First-principles data

Calculations on Au/H/2-layer Si/GaP(110) with DFT (PBEsol) yield a base-10 logarithm of the density of mid-gap states of 13.46 per eV and cm² and a work of separation of 0.796 J/m^2.
With DFT (PBEsol), we obtain for Au/H/1-layer Si/GaAs(110) a base-10 logarithm of the density of mid-gap states of 13.78 per eV and cm² and a work of separation of 0.825 J/m^2.
Calculations on the Ca/GaP(110) interface with an interlayer of 3 atomic layers of Si with DFT (PBEsol) yield a base-10 logarithm of the density of mid-gap states of 13.32 per eV and cm² and a work of separation of 3.00 J/m^2.
Calculations on Ti on 2-plane MgS on GaP(110) with DFT (PBEsol) yield a base-10 logarithm of the density of mid-gap states of 13.00 per eV and cm² and a work of separation of 1.38 J/m^2.